compound & system & theory & mean clamped-ion dielectric constant & zero-frequency electronic refractive index (directional average) \\
\hline
foordite (SnNb$_{2}$O$_{6}$) & -4.5% biaxial strain in the (001) plane, other dimensions held & r2SCAN+D3(BJ)-ATM & 6.729 & 2.594 \\